First-principles data

When MnFeCo2 (P2/m) is calculated with GGA-PBE, the spin polarisation in the vicinity of the Fermi level is -8.10 % and the max. atomic spin moment m_s is 2.584 μB.
When CuZr (Pm-3m) is calculated with DFT-LDA (remark: doubtful), the max. atomic spin moment m_s is 0.000 μB.